First-principles data

[r2SCAN meta-GGA] In2MoO6 in P42/mnm, (101) surface, ending in InO over O, from the bulk band edges: ionization potential = 7.45 eV
[r2SCAN meta-GGA] Ag3PdF7 in Cm, (110) surface, ending in F over Ag, F and F, from the bulk band edges: ionization potential = 6.54 eV
[r2SCAN meta-GGA] stranskiite (CuZn2(AsO4)2), (001)-oriented surface, terminated by O over O and Zn, from the bulk band edges: ionization potential = 7.75 eV
[r2SCAN meta-GGA] Ba2CaC6O6N6 in R-3, (01-15)-oriented surface, terminated by O over O and N, from the bulk band edges: ionization potential = 6.56 eV
[HSE06 hybrid DFT] Ca2Ge7O16 in P-4b2, (201)-oriented surface, terminated by O over Ge, from the bulk band edges: ionization potential = 8.02 eV
[HSE06 hybrid DFT] C4H14CdCl4N2 in P2_1/c, (011)-oriented surface, terminated by HCl over H, from the bulk band edges: ionization potential = 7.13 eV
[r2SCAN meta-GGA] SrMgO2 in Pnma, (001) surface, ending in O over SrMg, from the bulk band edges: ionization potential = 6.17 eV
[HSE06 hybrid DFT] Zn2SnSe4 in I-42m, (101) surface, ending in Se over Zn, from the bulk band edges: ionization potential = 6.35 eV
[HSE06 hybrid DFT] YCu2O4 in C2/c, (11-1)-oriented surface, terminated by O over O and 3 Cu, from the bulk band edges: ionization potential = 8.62 eV
[HSE06 hybrid DFT] La2CuScTe5 in Cmc2_1, (010)-oriented surface, terminated by Te over ScTe, from the bulk band edges: ionization potential = 4.98 eV
[r2SCAN meta-GGA] Na2S2O7 in P-1, (100)-oriented surface, terminated by half a layer of O over half a layer of O and O, from the bulk band edges: ionization potential = 8.73 eV
[HSE06 hybrid DFT] Y3GaS6 in Cmc2_1, (110)-oriented surface, terminated by S over Y, from the bulk band edges: ionization potential = 6.33 eV
[HSE06 hybrid DFT] GaCrSnO6 in P4_2nm, (101)-oriented surface, terminated by O over GaO, from the bulk band edges: ionization potential = 7.46 eV
[HSE06 hybrid DFT] BaGd2O4 in Fd-3m, (100) surface, ending in half a plane of Ba over 2 O, from the bulk band edges: ionization potential = 4.84 eV
[HSE06 hybrid DFT] Rb2UO2Cl4·2H2O in P-1, (1-10)-oriented surface, terminated by O over H, from the bulk band edges: ionization potential = 7.92 eV
[r2SCAN meta-GGA] Li2MgBr4 in Cmmm, (110)-oriented surface, terminated by half a layer of Li over 2 Br, from the bulk band edges: ionization potential = 6.43 eV